* amorphous mixed oxide of indium, gallium and zinc in the atomic proportions 1:3:2, O atom (neighbours Ga at 1.81 Å (which has 4 O), Zn at 2.01 Å (4 O), In at 2.17 Å (6 O)), sample 1, generated by quenching, no defect introduced, smeared by 1 eV, energy axis anchored to the peak position measured for ZnO: r²SCAN with a full core hole (remark: such values missed their lab check; a learned potential made the glass) onset of the O K-edge absorption (where the cross-section reaches 0.25 Mb) 531.35 eV, centroid of the O K-edge absorption (over 528 to 548 eV) 538.78 eV, peak energy of the O K-edge absorption (1st of 4 peaks) 532.9 eV, peak energy of the O K-edge absorption (2nd of 4 peaks) 536.0 eV, peak energy of the O K-edge absorption (3rd of 4 peaks) 540.3 eV, peak energy of the O K-edge absorption (4th of 4 peaks) 543.2 eV
* a-InGaZnO<sub>4</sub>, O atom (neighbours Ga at 1.87 Å (which has 4 O), Zn at 1.89 Å (4 O), Zn at 1.96 Å (4 O); 2.54 Å from the defect) at an O vacancy (charge 0; the missing O was bonded to 1 In and 3 Zn; nearest metals In at 1.6 Å, Zn at 1.8 Å, Zn at 2.2 Å, Zn at 2.6 Å and In at 3.2 Å), smeared by 1 eV, energy axis anchored to the peak position measured for ZnO: LAK with a full core hole on r²SCAN geometries (remark: such values missed their lab check; a learned potential made the glass) onset of the O K-edge absorption (where the cross-section reaches 0.25 Mb) 532.00 eV, centroid of the O K-edge absorption (over 528 to 548 eV) 538.76 eV, peak energy of the O K-edge absorption (1st of 4 peaks) 533.5 eV, peak energy of the O K-edge absorption (2nd of 4 peaks) 538.4 eV, peak energy of the O K-edge absorption (3rd of 4 peaks) 542.8 eV, peak energy of the O K-edge absorption (4th of 4 peaks) 545.4 eV
* amorphous mixed oxide of indium, gallium and zinc in the atomic proportions 10:1:1, O atom (neighbours In at 2.08 Å (which has 4 O), Zn at 2.09 Å (5 O), In at 2.11 Å (5 O), In at 2.52 Å (6 O)), sample 3, generated by quenching, no defect introduced, smeared by 1 eV, energy axis anchored to the peak position measured for ZnO: r²SCAN with half a core hole (remark: such values missed their lab check; a learned potential made the glass) onset of the O K-edge absorption (where the cross-section reaches 0.25 Mb) 531.09 eV, centroid of the O K-edge absorption (over 528 to 548 eV) 538.28 eV, peak energy of the O K-edge absorption (1st of 4 peaks) 533.1 eV, peak energy of the O K-edge absorption (2nd of 4 peaks) 536.3 eV, peak energy of the O K-edge absorption (3rd of 4 peaks) 543.2 eV, peak energy of the O K-edge absorption (4th of 4 peaks) 547.3 eV
* amorphous mixed oxide of indium, gallium and zinc in the atomic proportions 4:1:1, O atom (of a hydroxyl; neighbours In at 2.07 Å (which has 5 O), In at 2.16 Å (6 O); H at 0.999 Å; 1.0 Å from the defect) at interstitial H (charge +1; as a hydroxyl; nearest metals In at 2.7 Å, In at 2.8 Å, In at 2.9 Å, In at 3.0 Å and In at 3.1 Å), smeared by 1 eV, energy axis anchored to the peak position measured for ZnO: r²SCAN with half a core hole (remark: such values missed their lab check; a learned potential made the glass; includes a lasting rearrangement of the glass) onset of the O K-edge absorption (where the cross-section reaches 0.25 Mb) 533.26 eV, centroid of the O K-edge absorption (over 528 to 548 eV) 539.92 eV, peak energy of the O K-edge absorption (1st of 3 peaks) 534.8 eV, peak energy of the O K-edge absorption (2nd of 3 peaks) 537.8 eV, peak energy of the O K-edge absorption (3rd of 3 peaks) 540.7 eV
* amorphous mixed oxide of indium, gallium and zinc in the atomic proportions 1:1:4, O atom (neighbours Ga at 1.83 Å (which has 4 O), Zn at 1.93 Å (4 O), In at 2.22 Å (6 O)), sample 4, generated by quenching, no defect introduced, smeared by 1 eV, energy axis anchored to the peak position measured for ZnO: r²SCAN with a full core hole (remark: such values missed their lab check; a learned potential made the glass) onset of the O K-edge absorption (where the cross-section reaches 0.25 Mb) 531.72 eV, centroid of the O K-edge absorption (over 528 to 548 eV) 538.42 eV, peak energy of the O K-edge absorption (1st of 3 peaks) 533.7 eV, peak energy of the O K-edge absorption (2nd of 3 peaks) 536.6 eV, peak energy of the O K-edge absorption (3rd of 3 peaks) 538.8 eV
* amorphous mixed oxide of indium, gallium and zinc in the atomic proportions 3:1:2, O atom (neighbours Zn at 1.98 Å (which has 4 O), In at 2.16 Å (5 O), In at 2.17 Å (6 O), In at 2.59 Å (5 O)), sample 2, generated by quenching, no defect introduced, smeared by 1 eV, energy axis anchored to the peak position measured for ZnO: r²SCAN with a full core hole (remark: such values missed their lab check; a learned potential made the glass) onset of the O K-edge absorption (where the cross-section reaches 0.25 Mb) 531.16 eV, centroid of the O K-edge absorption (over 528 to 548 eV) 538.40 eV, peak energy of the O K-edge absorption (1st of 2 peaks) 536.9 eV, peak energy of the O K-edge absorption (2nd of 2 peaks) 545.8 eV
* a-In<sub>2</sub>O<sub>3</sub>, O atom (neighbours In at 2.02 Å (which has 5 O), In at 2.03 Å (6 O), In at 2.06 Å (5 O)), sample 2, generated by quenching, no defect introduced, smeared by 1 eV, energy axis anchored to the peak position measured for ZnO: r²SCAN with half a core hole (remark: such values missed their lab check; a learned potential made the glass) onset of the O K-edge absorption (where the cross-section reaches 0.25 Mb) 531.33 eV, centroid of the O K-edge absorption (over 528 to 548 eV) 538.77 eV, peak energy of the O K-edge absorption (1st of 3 peaks) 533.1 eV, peak energy of the O K-edge absorption (2nd of 3 peaks) 540.1 eV, peak energy of the O K-edge absorption (3rd of 3 peaks) 545.1 eV
* a-Ga<sub>2</sub>O<sub>3</sub>, O atom (neighbours Ga at 1.85 Å (which has 4 O), Ga at 1.85 Å (4 O), Ga at 1.93 Å (5 O)), sample 3, generated by quenching, no defect introduced, smeared by 1 eV, energy axis anchored to the peak position measured for ZnO: r²SCAN with a full core hole (remark: such values missed their lab check; a learned potential made the glass) onset of the O K-edge absorption (where the cross-section reaches 0.25 Mb) 533.30 eV, centroid of the O K-edge absorption (over 528 to 548 eV) 538.98 eV, peak energy of the O K-edge absorption (1st of 4 peaks) 534.9 eV, peak energy of the O K-edge absorption (2nd of 4 peaks) 537.4 eV, peak energy of the O K-edge absorption (3rd of 4 peaks) 538.9 eV, peak energy of the O K-edge absorption (4th of 4 peaks) 543.4 eV
* amorphous mixed oxide of indium, gallium and zinc in the atomic proportions 1:2:1, O atom (neighbours Ga at 1.85 Å (which has 4 O), Ga at 1.96 Å (5 O), Zn at 2.08 Å (5 O), In at 2.19 Å (5 O)), sample 2, generated by quenching, no defect introduced, smeared by 1 eV, energy axis anchored to the peak position measured for ZnO: LAK with a full core hole on r²SCAN geometries (remark: such values missed their lab check; a learned potential made the glass) onset of the O K-edge absorption (where the cross-section reaches 0.25 Mb) 532.60 eV, centroid of the O K-edge absorption (over 528 to 548 eV) 538.96 eV, peak energy of the O K-edge absorption (1st of 3 peaks) 535.2 eV, peak energy of the O K-edge absorption (2nd of 3 peaks) 537.4 eV, peak energy of the O K-edge absorption (3rd of 3 peaks) 541.1 eV
* amorphous In-Ga-Zn oxide (In:Ga:Zn = 3:1:1), O atom (neighbours Ga at 1.84 Å (which has 4 O), In at 2.12 Å (5 O), In at 2.15 Å (6 O)), defect-free, quenched sample 2, 1 eV broadening, energy scale calibrated to ZnO's measured peak: LAK with a full core hole on r²SCAN geometries (remark: such values missed their lab check; a learned potential made the glass) onset of the O K-edge absorption (where the cross-section reaches 0.25 Mb) 531.85 eV, centroid of the O K-edge absorption (over 528 to 548 eV) 538.48 eV, peak energy of the O K-edge absorption (1st of 4 peaks) 533.9 eV, peak energy of the O K-edge absorption (2nd of 4 peaks) 536.2 eV, peak energy of the O K-edge absorption (3rd of 4 peaks) 541.7 eV, peak energy of the O K-edge absorption (4th of 4 peaks) 545.1 eV
* amorphous In-Ga-O with In:Ga = 1:1, O atom (neighbours Ga at 1.86 Å (which has 4 O), In at 2.12 Å (5 O), In at 2.24 Å (6 O), In at 2.59 Å (6 O)), sample 2, generated by quenching, no defect introduced, smeared by 1 eV, energy axis anchored to the peak position measured for ZnO: LAK with a full core hole on r²SCAN geometries (remark: such values missed their lab check; a learned potential made the glass) onset of the O K-edge absorption (where the cross-section reaches 0.25 Mb) 531.97 eV, centroid of the O K-edge absorption (over 528 to 548 eV) 538.47 eV, peak energy of the O K-edge absorption (1st of 3 peaks) 533.3 eV, peak energy of the O K-edge absorption (2nd of 3 peaks) 535.8 eV, peak energy of the O K-edge absorption (3rd of 3 peaks) 537.5 eV
* amorphous In-Ga-Zn oxide (In:Ga:Zn = 1:1:2), O atom (neighbours Zn at 1.95 Å (which has 5 O), Zn at 1.99 Å (4 O), In at 2.10 Å (5 O), Zn at 2.12 Å (4 O)), defect-free, quenched sample 3, 1 eV broadening, energy scale calibrated to ZnO's measured peak: r²SCAN with a full core hole (remark: such values missed their lab check; a learned potential made the glass) onset of the O K-edge absorption (where the cross-section reaches 0.25 Mb) 532.00 eV, centroid of the O K-edge absorption (over 528 to 548 eV) 538.53 eV, peak energy of the O K-edge absorption (1st of 3 peaks) 534.6 eV, peak energy of the O K-edge absorption (2nd of 3 peaks) 539.3 eV, peak energy of the O K-edge absorption (3rd of 3 peaks) 545.7 eV
* amorphous In-Zn-O with In:Zn = 1:3, O atom (neighbours Zn at 1.87 Å (which has 4 O), Zn at 1.96 Å (4 O), In at 2.03 Å (5 O)), sample 3, generated by quenching, no defect introduced, smeared by 1 eV, energy axis anchored to the peak position measured for ZnO: r²SCAN with a full core hole (remark: such values missed their lab check; a learned potential made the glass) onset of the O K-edge absorption (where the cross-section reaches 0.25 Mb) 530.99 eV, centroid of the O K-edge absorption (over 528 to 548 eV) 538.69 eV, peak energy of the O K-edge absorption (1st of 3 peaks) 533.2 eV, peak energy of the O K-edge absorption (2nd of 3 peaks) 536.9 eV, peak energy of the O K-edge absorption (3rd of 3 peaks) 545.7 eV
* amorphous In-Zn-O with In:Zn = 1:1, O atom (neighbours Zn at 2.00 Å (which has 4 O), Zn at 2.01 Å (4 O), In at 2.09 Å (5 O), In at 2.25 Å (6 O)), sample 4, generated by quenching, no defect introduced, smeared by 1 eV, energy axis anchored to the peak position measured for ZnO: r²SCAN with a full core hole (remark: such values missed their lab check; a learned potential made the glass) onset of the O K-edge absorption (where the cross-section reaches 0.25 Mb) 531.85 eV, centroid of the O K-edge absorption (over 528 to 548 eV) 538.32 eV, peak energy of the O K-edge absorption (1st of 2 peaks) 535.2 eV, peak energy of the O K-edge absorption (2nd of 2 peaks) 538.1 eV
* amorphous mixed oxide of indium, gallium and zinc in the atomic proportions 2:1:1, O atom (neighbours In at 2.03 Å (which has 6 O), In at 2.06 Å (5 O), In at 2.16 Å (6 O)), sample 4, generated by quenching, no defect introduced, smeared by 1 eV, energy axis anchored to the peak position measured for ZnO: r²SCAN with half a core hole (remark: such values missed their lab check; a learned potential made the glass) onset of the O K-edge absorption (where the cross-section reaches 0.25 Mb) 531.11 eV, centroid of the O K-edge absorption (over 528 to 548 eV) 538.33 eV, peak energy of the O K-edge absorption (1st of 3 peaks) 533.2 eV, peak energy of the O K-edge absorption (2nd of 3 peaks) 535.3 eV, peak energy of the O K-edge absorption (3rd of 3 peaks) 538.0 eV
* amorphous In-Ga-Zn oxide (In:Ga:Zn = 2:1:2), O atom (neighbours Ga at 1.78 Å (which has 4 O), Ga at 1.91 Å (5 O), In at 2.15 Å (6 O)), defect-free, quenched sample 4, 1 eV broadening, energy scale calibrated to ZnO's measured peak: r²SCAN with half a core hole (remark: such values missed their lab check; a learned potential made the glass) onset of the O K-edge absorption (where the cross-section reaches 0.25 Mb) 532.61 eV, centroid of the O K-edge absorption (over 528 to 548 eV) 539.42 eV, peak energy of the O K-edge absorption (1st of 3 peaks) 534.3 eV, peak energy of the O K-edge absorption (2nd of 3 peaks) 537.8 eV, peak energy of the O K-edge absorption (3rd of 3 peaks) 541.8 eV
* amorphous In-Ga-O with In:Ga = 3:1, O atom (of a hydroxyl; neighbours In at 2.19 Å (which has 6 O), In at 2.29 Å (6 O), In at 2.33 Å (6 O); H at 0.992 Å; 0.99 Å from the defect) at interstitial H (charge +1; as a hydroxyl; nearest metals In at 2.7 Å, In at 2.8 Å, In at 2.8 Å, In at 3.0 Å and In at 3.0 Å), smeared by 1 eV, energy axis anchored to the peak position measured for ZnO: LAK with a full core hole on r²SCAN geometries (remark: such values missed their lab check; a learned potential made the glass; includes a lasting rearrangement of the glass) onset of the O K-edge absorption (where the cross-section reaches 0.25 Mb) 532.85 eV, centroid of the O K-edge absorption (over 528 to 548 eV) 539.29 eV, peak energy of the O K-edge absorption (1st of 2 peaks) 534.7 eV, peak energy of the O K-edge absorption (2nd of 2 peaks) 538.0 eV